gas-phase reaction SeH(OtBu) → SeH(OH) + Me2C=CH2 by transition-state theory on r2SCAN-D4//PBE0-D3(BJ) (remark: not checked against measurements) => log10 k∞ (s⁻¹) at 200 °C -6.9, log10 k∞ (s⁻¹) at 300 °C -3.2, log10 k∞ (s⁻¹) at 400 °C -0.7
the gas-phase reaction Te(OiPr)2 → TeH(OiPr) + Me2CO by transition-state theory on CCSD(T)//PBE0-D3(BJ) (remark: not checked against measurements) => log10 k∞ (s⁻¹) at 200 °C -6.9, log10 k∞ (s⁻¹) at 300 °C -3.3, log10 k∞ (s⁻¹) at 400 °C -0.7
the gas-phase reaction GeH3(NiPr2) → GeH3(NHiPr) + propene by transition-state theory on ωB97M(2)//PBE0-D3(BJ) (remark: not checked against measurements) => log10 k∞ (s⁻¹) at 200 °C -16.7, log10 k∞ (s⁻¹) at 300 °C -11.4, log10 k∞ (s⁻¹) at 400 °C -7.7
gas-phase reaction Nb(NMe2)5 → NbH(NMe2)4 + MeN=CH2 by transition-state theory on r2SCAN-D4//PBE0-D3(BJ) (remark: not checked against measurements; the saddle lies below the separated products) => log10 k∞ (s⁻¹) at 200 °C -3.8, log10 k∞ (s⁻¹) at 300 °C -0.8, log10 k∞ (s⁻¹) at 400 °C 1.3
the gas-phase reaction Si(NMe2)3(OEt) → SiH(NMe2)3 + MeCHO by transition-state theory on PBE0-D3(BJ) (remark: not checked against measurements) => log10 k∞ (s⁻¹) at 200 °C -19.1, log10 k∞ (s⁻¹) at 300 °C -13.5, log10 k∞ (s⁻¹) at 400 °C -9.5
gas-phase reaction Te(NiPr2)2 → Te(NHiPr)(NiPr2) + propene by transition-state theory on PBE0-D3(BJ) (remark: not checked against measurements) => log10 k∞ (s⁻¹) at 200 °C -15.1, log10 k∞ (s⁻¹) at 300 °C -10.1, log10 k∞ (s⁻¹) at 400 °C -6.6
the gas-phase reaction W(OiPr)6 → W(OH)(OiPr)5 + propene by transition-state theory on r2SCAN-D4//PBE0-D3(BJ) (remark: not checked against measurements) => log10 k∞ (s⁻¹) at 200 °C -10.4, log10 k∞ (s⁻¹) at 300 °C -6.1, log10 k∞ (s⁻¹) at 400 °C -3.0
gas-phase reaction GeH3I → GeH2 + HI by transition-state theory on CCSD(T)//PBE0-D3(BJ) (remark: not checked against measurements; the saddle lies below the separated products) => log10 k∞ (s⁻¹) at 200 °C -8.1, log10 k∞ (s⁻¹) at 300 °C -4.1, log10 k∞ (s⁻¹) at 400 °C -1.3
the gas-phase reaction SbH2Et → SbH3 + C2H4 by transition-state theory on ωB97M(2)//PBE0-D3(BJ) (remark: not checked against measurements) => log10 k∞ (s⁻¹) at 200 °C -15.3, log10 k∞ (s⁻¹) at 300 °C -10.2, log10 k∞ (s⁻¹) at 400 °C -6.6
gas-phase reaction GeCl3(NHEt) → GeHCl3 + HN=CHMe by transition-state theory on PBE0-D3(BJ) (remark: not checked against measurements) => log10 k∞ (s⁻¹) at 200 °C -17.4, log10 k∞ (s⁻¹) at 300 °C -12.0, log10 k∞ (s⁻¹) at 400 °C -8.3
gas-phase reaction TeH(NEt2) → TeH(NHEt) + C2H4 by transition-state theory on r2SCAN-D4//PBE0-D3(BJ) (remark: not checked against measurements) => log10 k∞ (s⁻¹) at 200 °C -12.1, log10 k∞ (s⁻¹) at 300 °C -7.6, log10 k∞ (s⁻¹) at 400 °C -4.4
gas-phase reaction SiH3(OMe) → SiH2 + MeOH by transition-state theory on CCSD(T)//PBE0-D3(BJ) (remark: not checked against measurements) => log10 k∞ (s⁻¹) at 200 °C -22.2, log10 k∞ (s⁻¹) at 300 °C -15.9, log10 k∞ (s⁻¹) at 400 °C -11.5